* CF3COOH adsorbed on the bare (111) facet of Cu, adsorbed as the whole molecule, 1.14 per square nanometre: rev-vdW-DF2 closest bonding distance of adsorbate O to surface Cu 2.18 angstrom